r2SCAN+D3(BJ)-ATM predicts that P substituting for O (5-fold site) in Sr3V2O8 (R-3m) (1 in 32) has a M_tot per cell of 1 μ_B and a largest on-site spin moment of 0.410 μ_B. LDA predicts that a Co dopant on a Hg site in wurtzite-stannite Cu2HgSiS4 (1 in 4) has a M_tot per cell of 3.002 μ_B and a largest on-site spin moment of 2.076 μ_B. r²SCAN gives a neutral Zn vacancy (site 5 of 5) in MgZn5S5Se (P3m1) (36-atom cell) (remark: doubtful: the moment doesn't fit the electron count, so bands are partly filled on this k-mesh) a M_tot per cell of 0.751 μ_B and a largest on-site spin moment of 0.248 μ_B. GGA-PBEsol gives Ir substituting for Mg in Mg2SiO4 (Fd-3m) (1 in 8) (remark: doubtful: the moment doesn't fit the electron count, so bands are partly filled on this k-mesh) a M_tot per cell of 0.875 μ_B and a largest on-site spin moment of 0.558 μ_B. HSE12s gives a Hf dopant on a Sr site in tetragonal perovskite monostrontium ruthenate (I4/mcm) (1 in 8) a M_tot per cell of 14 μ_B and a largest on-site spin moment of 1.193 μ_B. r2SCAN+D3(BJ)-ATM predicts that the neutral Na vacancy (site 2 of 3) in Na3VBr6 (C2) (30-atom cell) has a M_tot per cell of 5 μ_B and a largest on-site spin moment of 1.707 μ_B. GGA-PBEsol predicts that the neutral Ge vacancy in SnGeSi2O8 (P2/m) (48-atom cell) (remark: doubtful: the moment doesn't fit the electron count, so bands are partly filled on this k-mesh) has a M_tot per cell of 3.441 μ_B and a largest on-site spin moment of 0.366 μ_B. r²SCAN predicts that the neutral Bi vacancy (8-fold site) in HfZr2Ni4Bi4 (Fmm2) (33-atom cell) has a M_tot per cell of 0.994 μ_B and a largest on-site spin moment of 0.186 μ_B. r2SCAN+rVV10 predicts that a vanadium dopant on a Te site (3-fold site) in GeAs2Te4 (R-3m) (1 in 16) (remark: doubtful: the moment doesn't fit the electron count, so bands are partly filled on this k-mesh) has a M_tot per cell of 2.519 μ_B and a largest on-site spin moment of 2.330 μ_B. mBEEF gives the neutral Mg vacancy in LiMgFeO3 (C2) (36-atom cell) a M_tot per cell of 2 μ_B and a largest on-site spin moment of 4.053 μ_B. HSE06 predicts that a Ta dopant on a Ti site in Ruddlesden-Popper distrontium titanate (1 in 9) (remark: doubtful) has a M_tot per cell of 0.500 μ_B and a largest on-site spin moment of 0.074 μ_B. r2SCAN+D3(BJ) predicts that a Se dopant on an I site in ordered CsBr0.6I0.4 (C2/m) (1 in 6) has a M_tot per cell of 1 μ_B and a largest on-site spin moment of 0.888 μ_B. GGA-PBEsol gives a Ni dopant on a Co site in L12-ordered CoPt3 (1 in 8) (remark: doubtful) a M_tot per cell of 19.22 μ_B. rVV10 gives Br substituting for S (site 2 of 4) in MnSb2S4 (P-1) (1 in 16) (remark: not the ground state; doubtful: the moment doesn't fit the electron count, so bands are partly filled on this k-mesh) a M_tot per cell of 19.55 μ_B and a largest on-site spin moment of 4.260 μ_B. GGA-PBEsol predicts that a P dopant on an O site (site 1 of 4) in CsB2TaO6 (Pmn21) (1 in 24) has a M_tot per cell of 1 μ_B and a largest on-site spin moment of 0.476 μ_B. LDA gives an Ag dopant on a Si site in Bi4Si3O12 (bismuth orthosilicate) (I-43d) (1 in 6) a M_tot per cell of 0.993 μ_B and a largest on-site spin moment of 0.065 μ_B. r²SCAN predicts that a Ta dopant on a Mg site in CaTi2O4-type magnesium aluminum oxide (1 in 10) has a M_tot per cell of 1 μ_B and a largest on-site spin moment of 0.542 μ_B. r2SCAN+rVV10 predicts that a Fe dopant on a Mn site in a sheet of MnS2 (manganese disulphide) (8.33% Fe) (remark: doubtful: the moment doesn't fit the electron count, so bands are partly filled on this k-mesh) has a M_tot per cell of 34.56 μ_B and a largest on-site spin moment of 3.084 μ_B. HSE06 predicts that a Zr dopant on a Ta site in K3Ta2BiO9 (P-3m1) (1 in 4) (remark: doubtful) has a M_tot per cell of 1 μ_B. r2SCAN+rVV10 predicts that a Bi dopant on a Sn site in MgTl2SnS4 (I-42m) (1 in 4) has a M_tot per cell of 1 μ_B and a largest on-site spin moment of 0.175 μ_B. r2SCAN+D3(BJ)-ATM gives a Hg dopant on an In site in InAl6Sb7 (R3m) (1 in 4) (remark: doubtful: the moment doesn't fit the electron count, so bands are partly filled on this k-mesh) a M_tot per cell of 0.554 μ_B and a largest on-site spin moment of 0.074 μ_B. LDA predicts that a neutral P vacancy (site 1 of 3) in In2PSb (Pm) (24-atom cell) (remark: doubtful) has a M_tot per cell of 0.135 μ_B and a largest on-site spin moment of 0.022 μ_B. AM05 predicts that a P dopant on an O site (4-fold site) in fergusonite lutetium orthoniobate (6.25% P) has a M_tot per cell of 1 μ_B and a largest on-site spin moment of 0.528 μ_B. MS1 gives an Ir dopant on a Ti site in orthorhombic perovskite barium titanium oxide (1 in 6) a M_tot per cell of 1 μ_B and a largest on-site spin moment of 0.581 μ_B. MGGAC predicts that an As dopant on a S site (site 4 of 4) in Hf2SnS4Se2 (P3m1) (1 in 16) has a M_tot per cell of 0.980 μ_B and a largest on-site spin moment of 0.280 μ_B. HISS gives the neutral S vacancy in USiS (P4/nmm) (24-atom cell) a M_tot per cell of 17.88 μ_B and a largest on-site spin moment of 1.910 μ_B. LDA+U predicts that a Cl dopant on a F site (site 2 of 3) in CrF5 (chromium(V) fluoride) (C2/c) (1 in 30) has a M_tot per cell of 6 μ_B. PBEsol+SOC predicts that a La dopant on a vanadium site in scheelite-type lutetium vanadate (I41/a) (25% La) has a M_tot per cell of 1.994 μ_B, a largest on-site spin moment of 0.497 μ_B and a highest atom-resolved orbital moment m_L in absolute value of 0.010 μ_B. HSE06+SOC gives a W dopant on an Al site in B3 aluminium antimonide (1 in 27) a M_tot per cell of 1.053 μ_B, a largest on-site spin moment of 0.784 μ_B and a highest atom-resolved orbital moment m_L in absolute value of 0.091 μ_B. GGA-PBEsol gives a neutral Cr antisite on the P site (6-fold site) in MgCr6P4 (P-6m2) (33-atom cell) (remark: doubtful) a M_tot per cell of 4.225 μ_B. r2SCAN+D3(BJ)-ATM gives Br substituting for S (site 2 of 3) in V5S8 (C2/m) (1 in 16) a M_tot per cell of 19 μ_B and a largest on-site spin moment of 1.954 μ_B. GGA-PBEsol predicts that neutral H in an interstitial position in K2LiBO3 (C2) (28-atom cell) has a M_tot per cell of 0.998 μ_B and a largest on-site spin moment of 0.082 μ_B.